First-principles data

Within BEEF-vdW, TaRhCoZn (I-4m2) (under 20 GPa pressure) is found to have an electronic density of states near the Fermi level (within about 0.2 eV) of 0.357 states/eV per atom and an average v_F of 5.313 10⁵ m/s.

Ag2Ga2S3Te (P3m1) (on the lattice of In2Ga2S3Te) was studied in rVV10, where its electronic density of states near the Fermi level (within about 0.2 eV) equals 0.511 states/eV per atom.

Within GFN1-xTB (tight binding), Mo3S5Te (P3m1) (remark: doubtful: it relaxed to a cell whose proportions differ from the given one's by over 8%) is found to have an electronic density of states near the Fermi level (within about 0.2 eV) of 0.540 states/eV per atom, a VRH shear modulus G of 28.53 GPa, a VRH-averaged elastic modulus E of 72.38 GPa, an elastic modulus C11 of 101.9 GPa, an elastic modulus C12 of 14.54 GPa and an elastic modulus C13 of 32.33 GPa.

Within vdW-DF-C09, BaTiP2 (R-3m) is found to have an electronic density of states near the Fermi level (within about 0.2 eV) of 0.273 states/eV per atom and an average v_F of 5.058 10⁵ m/s.

InGa3P2Sb2 (Pm) (ε_[100] = -3%, uniaxial) was studied in PBEsol+D3(BJ), where its electronic density of states near the Fermi level (within about 0.2 eV) equals 0.057 states/eV per atom.

Within vdW-DF-cx, Ni3S (Cmcm) is found to have an electronic density of states near the Fermi level (within about 0.2 eV) of 0.921 states/eV per atom.

Ca2YMg3 (P4/mmm) was studied in r2SCAN, where its electronic density of states near the Fermi level (within about 0.2 eV) equals 0.953 states/eV per atom, its Drude plasma energy ħω_p averaged over directions equals 4.195 eV, its basal-plane Drude plasma energy ħω_p equals 4.299 eV, its product of resistivity and electron mean free path, averaged over directions equals 13.80 10⁻¹⁶ Ω m², its product of resistivity and electron mean free path in the ab plane equals 13.39 10⁻¹⁶ Ω m² and its ρλ product along [001] equals 14.70 10⁻¹⁶ Ω m².

Sc3CuNi2 (P4/mmm) was studied in rev-vdW-DF2, where its electronic density of states near the Fermi level (within about 0.2 eV) equals 0.701 states/eV per atom.

Within PBEsol+SOC, V2Pt3 (I4/mmm) is found to have an electronic density of states near the Fermi level (within about 0.2 eV) of 0.724 states/eV per atom.

Within LDA, SnGe (C2/m) is found to have an electronic density of states near the Fermi level (within about 0.2 eV) of 0.423 states/eV per atom, an average v_F of 10.00 10⁵ m/s, a Drude plasma energy ħω_p averaged over directions of 8.575 eV and a product of resistivity and electron mean free path, averaged over directions of 8.548 10⁻¹⁶ Ω m².

Within optB88-vdW, Pt2S2SeTe (Pm) is found to have an electronic density of states near the Fermi level (within about 0.2 eV) of 0.191 states/eV per atom.

YGeS (P4/nmm) was studied in rev-vdW-DF2+U+SOC, where its electronic density of states near the Fermi level (within about 0.2 eV) equals 0.338 states/eV per atom.

Within HSE03, TiMo5 (Cmmm) is found to have an electronic density of states near the Fermi level (within about 0.2 eV) of 0.395 states/eV per atom.

Cr6N (P-31m) (using the Cr6O cell parameters) was studied in r²SCAN+rVV10, where its electronic density of states near the Fermi level (within about 0.2 eV) equals 1.036 states/eV per atom.

Within PBEsol, BaGa2Si2 (P-3m1) is found to have an electronic density of states near the Fermi level (within about 0.2 eV) of 0.257 states/eV per atom, a Drude plasma energy ħω_p averaged over directions of 2.990 eV, a basal-plane Drude plasma energy ħω_p of 3.278 eV, a Drude plasma frequency for light polarized along c of 2.307 eV, a product of resistivity and electron mean free path, averaged over directions of 35.26 10⁻¹⁶ Ω m² and a product of resistivity and electron mean free path in the ab plane of 31.13 10⁻¹⁶ Ω m².

Within SOGGA11, ScTi3Ag4 (I4mm) (using the Zr3ScAg4 cell parameters) is found to have an electronic density of states near the Fermi level (within about 0.2 eV) of 0.854 states/eV per atom.